Simulation summary

magnesium oxide (MgO) (Fm3̄m, #225), pair made of a Mg-site vacancy and a Ti atom occupying a Mg lattice site (VMg–TiMg), charge -1, spin 1/2, about Cs symmetry, nucleus: O with 1 Ti at 2.00 Å and 4 Mg at 2.00 to 2.11 Å, 2.0 Å from the atom with the most spin by DFT-HSE06 → isotropic part of the ¹⁷O hyperfine tensor 2.19 MHz, electron–nuclear dipolar coupling constant T for ¹⁷O (A∥ = A_iso + 2T) -3.86 MHz, e²qQ/h for ¹⁷O 1.27 MHz, asymmetry parameter of the electric-field-gradient (EFG) tensor 0.84, spin-up minus spin-down electron count in the atom's Voronoi cell 0.021 electrons, atomic p spin population ρp (PAW sphere) 0.006 electrons
ZrB2 (P6/mmm), Os migration by the vacancy mechanism, on Zr's site, paired with a vacancy of Zr by optB86b-vdW on r2SCAN geometries (remark: not checked against measurements; activation energies built on it missed their lab check) → Em in the (001) plane 5.24 eV, upper limit on the migration energy for diffusion in all three dimensions 7.74 eV, peak energy of the highest impurity–vacancy exchange step, measured from the most strongly bound impurity–vacancy pair 4.55 eV
aqueous species Ti(C₄H₅O₆)(OH)₂(H₂O)₂⁺, distorted octahedral, singlet, ligand bound by 1 alcohol O and 1 alcohol OH, protonated at carboxyl O ×2 and coordinated alcohol O; ligand, in any protonation state: L-tartrate by B3LYP-D4/C-PCM with no outer waters → d(O–H) of the most positively charged hydrogen 0.972 angstrom, vibrational zero-point energy 477.7 kJ mol⁻¹, co-ordination number of the titanium centre 6
hexagonal lanthanum oxide (P3̄m1, #164), pair made of a La-site vacancy and a N atom occupying an O lattice site (VLa–NO), charge +1, at a 4-fold site of O, C1 symmetry, atom: the defect's N, with 2 O and 3 La as neighbours by DFT-r2SCAN → Einstein frequency along the stiffest axis (all other atoms fixed) 836 1/cm, single-atom vibrational frequency along the axis of intermediate stiffness with all other atoms frozen 654 1/cm, lowest vibrational wavenumber from the single-atom partial Hessian (all other atoms frozen) 160 1/cm
Rh(acac)(cod) adsorbed on Rh(111) precovered with 5.1 O per nm², 1.57 nm² cell, acac: acetylacetonate, cod: 1,5-cyclooctadiene by rev-vdW-DF2 → r_max(Rh–C), adsorbate-internal bonds 2.19 angstrom
tetragonal Hf₀.₅Zr₀.₅O₂:Al,Ta (P42/nmc, 6.25% Al and 6.25% Ta relative to all cations), in-plane lattice fixed to the polar phase's (001) plane at 0% biaxial strain, most stable orientation of this phase, one Hf₁₄Zr₁₄Al₂Ta₂O₆₄ special quasirandom structure by DFT-r2SCAN (remark: not checked against measurements; the tetragonal cell is distorted, and is tetragonal only on average) → shortest axis of the pseudocubic unit cell 5.010 angstrom, middle pseudocubic lattice parameter 5.068 angstrom, longest edge of the pseudocubic cell 5.274 angstrom
In-Zn-O in the amorphous phase (In:Zn at. ratio 2:1), 11 O atoms (those within 4 Å of the defect) at an O vacancy (charge 0; the missing O was bonded to 3 In; nearest metals In at 1.6 Å, In at 2.0 Å, In at 2.1 Å, Zn at 3.6 Å and Zn at 3.6 Å) by DFT-r2SCAN (remark: not checked against measurements; a learned potential made the glass) → average defect-induced change in the initial-state O 1s binding energy of the same atoms 0.12 eV
product complex of the gas-phase silylation Cu(iPr-amd) + SiH2Cl2 → Cu(SiHCl2) + HiPr-amd, singlet; HiPr-amd: N,N'-diisopropylacetamidine, iPr-amd: N,N'-diisopropylacetamidinate by PW6B95-D3(BJ)//ωB97X-D3(BJ) (remark: not checked against measurements) → enthalpy at 298 K with respect to the infinitely separated reactants -190.6 kJ mol⁻¹